Simulation summary

Crystal & Symmetry & System & Method & Remark & EA [eV] \\
\hline
GdSI & - & 2D form & HISS & - & 3.70 \\
Mg$_{2}$Zn$_{3}$STe$_{4}$ & R3m & (11$\bar{2}$0) surface, t$_{film}$ = 4.3 Å & HSEsol & - & 2.76 \\
YWN$_{3}$ & Ama2 & (100) surface, t$_{film}$ = 3.7 Å & r2SCAN meta-GGA & - & 2.76 \\
GeO (germanium(II) oxide) & - & Al$_{Ge}$ in a sheet, Al doping level: 25% & r2SCAN meta-GGA & doubtful & 3.08 \\